6H-SiC in P63mc, started as P63mc | PBEsol | energy relative to the P3m1 structure: -0.44 meV/atom